crystal, symmetry, system, theory, remark, result
"a-SiC:H (42 at.% H, Si40C44H60)", -, "reaction Si-CH3 + H2 → Si-H + CH4 of one molecule with one Si-CH3 bond, at one 1.88 Å bond picked as typical, with the attacked Si bonded to 4 C, and the leaving C to 3 H and 1 Si at angles of 109°, 112° and 113° to the bond, in the product", r2SCAN+rVV10, the glass is a bond-switching model, Bader charge of the attacked Si 2.70 e; Bader charge of the molecule's attacking H -0.67 e
gas-phase dissociative ionization e⁻ + EtOH → CH2OH⁺ + CH3 + 2 e⁻, -, parent molecule: ethanol, ωB97M-V//ωB97X-D3(BJ), -, thermochemical threshold energy at 0 K 11.15 eV
3C-SiC, F-43m, "As on Si's site, charge +1, no free-carrier scattering, 1e20 defects/cm³", HSE06 (partly with r2SCAN force constants) + T-matrix and Boltzmann transport, the same calculation in r2SCAN missed its lab check on dopants that give free carriers; the defect's scattering is probably a little low; may not be converged in the phonon mesh, reduction of the lattice thermal conductivity at 300 K 49 %; added thermal resistivity at 300 K 1.8 m K/kW
"amorphous SiO2 with 4.1 OH per nm², carrying the product of O-H* + RuCp2 → O-Ru(C5H5)* + CpH", -, "reaction Ru(C5H5)* + H2 → RuH* + CpH, 1.45 nm² cell", ωB97M-V//r2SCAN+rVV10, not checked against measurements; one patch of a glass that a learned potential made; the precursor's own reaction is doubtful; the slab has a lower form, "reaction energy (from the separated reactants to the adsorbed products) 0.23 eV; reaction energy (from the separated reactants to the separated products) 3.74 eV; reaction energy (from the separated reactants to the separated products, with the surface annealed) 2.49 eV; desorption energy of the gaseous product 3.51 eV"
CO adsorbed on the clean Mo(110) surface, -, "coverage 0.89 per nm², intact", vdW-DF2, the same calculation in r2SCAN+rVV10 missed its lab check, adsorption energy (negative if bound) -1.30 eV
otherwise H-terminated Si(001)-(2×1) with nonrebonded SB steps, -, "reaction B2H6(g) → BH3* + BH3(g) (dissociative adsorption) at two neighbouring atoms of a step's edge (bare Si and bare Si), 4.73 nm² cell", r2SCAN+rVV10, -, length of the new B-Si bond in the product 2.06 Å
chlorine at the coincidence-lattice interface of iridium (111) with the aluminum-terminated (0001) face of α-phase Al2O3, -, "substituting on the most open Ir site, one solute atom per 0.77 nm², matched at 3:1 surface cells, rotated by 30°, Al2O3 strained by -1.1% and -1.1%", r2SCAN, "not checked against measurements; an idealized interface, with no sites tried inside the Al2O3; the cell's two interfaces act on each other across the thin layer", segregation energy from a substitutional site in bulk Ir (negative if bound) -2.17 eV
orthorhombic RhSn2, Cmce, "r2SCAN structure, axes b < c < a", HSE06 + Boltzmann transport with a constant mean free path, the same calculation in r2SCAN missed its lab check; so anisotropic that a polycrystal's value can lie far from the mean, apparent carrier density from the size of the mean Hall coefficient at 295 K 0.913 ×10²² cm⁻³; Hall mobility at 295 K per nm of mean free path 3.14 cm²/(V s)
L21 Ni2ZrAl, -, "(111) top surface, current along [10-1], single crystal with fully diffuse surfaces", RPBE + a Boltzmann size-effect model, not checked against measurements; its bulk resistivity comes from a calculation that missed its lab check; the lattice has imaginary phonons at 295 K in one or more functionals, square-wire resistivity at 295 K (5 nm wide) 82.4 μΩ cm; square-wire resistivity at 295 K (10 nm wide) 70.4 μΩ cm; square-wire resistivity at 295 K (20 nm wide) 64.7 μΩ cm
CHNH* on Rh(111), -, -, rev-vdW-DF2, this method missed its lab check, "formation energy (against CH4(g), NH3(g) and H2(g)) 0.96 eV"
decomposition of adsorbed CH3CH2CH2C to adsorbed CH3CH2CHC and adsorbed H on the silicon-terminated (10-11) face of hexagonal MoSi2, -, -, optB88-vdW//rev-vdW-DF2, the same calculation in rev-vdW-DF2 missed its lab check, activation barrier from the adsorbed reactant 0.42 eV
adsorbed HBr on amorphous Al2O3 at an OH coverage of 7.2 groups per nm², -, "coverage 0.90 per nm², intact", HSE06-D3//r2SCAN+rVV10, "not checked against measurements; one small patch, and a learned potential made the glass; the surface is metastable, as it has a lower form; at best metastable, as a reacted form is lower in r2SCAN+rVV10", adsorption energy (negative if bound) -0.54 eV
"borophosphosilicate glass (Si28B6P4O75, B:P:Si = 3:2:14)", -, "reaction Si-O + H2 → Si-H + H-O of one molecule with one Si-O bond, at one 1.6 Å bond picked for a low transition state, with the attacked Si bonded to 4 O, and the leaving O to 2 Si at an angle of 149° to the bond", r2SCAN on r2SCAN+rVV10 geometries, not checked against measurements; the glass is a bond-switching model, energy of the molecule beside the bond before it reacts (relative to the free gas and the empty glass) 0.22 eV
a-Si3N4, -, "one N2 molecule, at one cell's lowest site, centred 2.52 Å from the nearest atom of the undisturbed glass, closest contact N to N 2.39 Å, at rest", r2SCAN+rVV10, "a learned potential made the glass; for the intact gas, which may also react with the glass", harmonic wavenumber of the guest with the glass held still (highest mode) 2380 cm-1; harmonic wavenumber of the guest with the glass held still (2nd highest mode) 380 cm-1; harmonic wavenumber of the guest with the glass held still (3rd highest mode) 310 cm-1; harmonic wavenumber of the guest with the glass held still (4th highest mode) 250 cm-1; harmonic wavenumber of the guest with the glass held still (5th highest mode) 220 cm-1; harmonic wavenumber of the guest with the glass held still (6th highest mode) 150 cm-1
zinc blende BP, F-43m, "H on the P site (HP), neutral, H relaxed off the site, 1e20 defects/cm³", r2SCAN + T-matrix and Boltzmann transport, this method missed its lab check, mean phonon-defect scattering rate from the force-constant change alone (1.5 THz) 0.22 ns⁻¹; mean phonon-defect scattering rate from the force-constant change alone (2 THz) 0.83 ns⁻¹; mean phonon-defect scattering rate from the force-constant change alone (3 THz) 14 ns⁻¹; mean phonon-defect scattering rate from the force-constant change alone (4 THz) 130 ns⁻¹; mean phonon-defect scattering rate from the force-constant change alone (6 THz) 150 ns⁻¹; mean phonon-defect scattering rate from the force-constant change alone (8 THz) 150 ns⁻¹
the gas-phase ion-pair formation e⁻ + Si(nBu)F2 → SiF2⁻ + nBu⁺ (rearranged) + e⁻, -, -, CCSD(T)//ωB97X-D3(BJ), not checked against measurements, thermochemical threshold energy at 0 K 8.51 eV
the Al-terminated θ-CuAl2(110) / 2 atomic planes of rock-salt TiN(001) / Al-terminated θ-CuAl2(110) junction, -, "listed from the bottom up, matched at 5:12:5 surface cells, strained by up to 2.8%, each crystal's close-packed rows turned from the last one's by 16° then 16°", r2SCAN, an idealized interface, interlayer spacing (between the lower CuAl2 and the TiN) 2.18 Å; shortest Al-N distance (between the lower CuAl2 and the TiN) 1.87 Å; shortest Al-Ti distance (between the lower CuAl2 and the TiN) 2.75 Å; shortest Cu-N distance (between the lower CuAl2 and the TiN) 2.00 Å; shortest Cu-Ti distance (between the lower CuAl2 and the TiN) 2.70 Å
amorphous Ga2O3, -, "Ga atom (bonded to 4 O and 1 H; to 5 O without the defect; 1.92 Å from the defect) at an O vacancy holding two H (charge +2; as one H on metal and a hydroxyl; the missing O was bonded to 3 Ga; nearest metals Ga at 1.8 Å, Ga at 1.9 Å, Ga at 2.2 Å, Ga at 2.8 Å and Ga at 2.9 Å)", r2SCAN, "not checked against measurements; a learned potential made the glass; without the cell's charged background, about 0.2 eV higher per unit of positive charge; with the core hole its sign may differ", initial-state Ga 1s binding-energy shift (relative to its element's mean in the defect-free film) 0.91 eV; initial-state Ga 1s binding-energy shift (relative to the same atom without the defect) 0.82 eV
intermediate in the aqueous oxidation of the Si-Si bond of SiH2(OH)-Si(SiH3)3 (a cluster model of silicon) by peracetic acid, -, "3 further explicit waters, etchant at 1 mol/L, multistep oxidation; at this point: adduct", B3LYP-D4/C-PCM, -, Si-Si distance (bond to the leaving group) 2.385 Å
"ZnS (wurtzite), Ca content 16.7% of cation sites", -, "stress-free, one quasi-random Zn40Ca8S48 cell", r2SCAN+rVV10, -, mean Bader charge of Zn 0.97 e; mean Bader charge of Ca 1.51 e; mean Bader charge of S -1.06 e
Si_Co substitutional defect at the coincidence-site interface of B20-type CoSi(001) and Ti-terminated TiN(111), -, "substituting on the most compressed Co site, one antisite atom per 1.15 nm², matched at 6:15 surface cells, rotated by 0°, TiN strained by 1.5% and -2.4%", r2SCAN, "not checked against measurements; an idealized interface, with no sites tried inside the TiN; the host has moments that may be an artifact; the interface was relaxed in a higher electronic state", segregation energy from a substitutional site in bulk CoSi (negative if bound) -0.54 eV
monoclinic (P21/c) HfO2 with Ca on 3.12% of the cation sites and compensating vacancies on 1.56% of the O sites, -, "clamped to the polar phase's (111) plane at 0% biaxial strain, in its own lowest orientation, one quasi-random Hf31CaO63 cell", LDA, not checked against measurements; the monoclinic phase is strongly distorted, shortest edge of the pseudocubic cell 5.014 Å; middle edge of the pseudocubic cell 5.120 Å; longest edge of the pseudocubic cell 5.335 Å
N2H4* dissociation to NH2NH* + H* on NH/Ru(0001) with 9.8 NH species/nm², -, 1.02 nm² cell, RPBE//rev-vdW-DF2, "the layer rearranges into a higher form than its reference, and a lower one may exist", "reverse activation barrier from the separately adsorbed products 0.38 eV; energy of the transition state relative to the gas-phase reactant 1.41 eV; energy of the transition state less that on the clean surface, both relative to the gas 1.28 eV"
trigonal Ta2C, P-3m1, "interstitial H diffusion, no tunneling, in the fastest direction, within the (001) plane, under 1 bar of H2, as if the solution stayed dilute and no compound formed", RPBE + harmonic transition-state theory on rescaled r2SCAN geometries and vibrations, not checked against measurements, log10 of the permeability in atoms/(m s) (100 °C) 14.1; log10 of the permeability in atoms/(m s) (400 °C) 16.3; log10 of the permeability in atoms/(m s) (800 °C) 17.3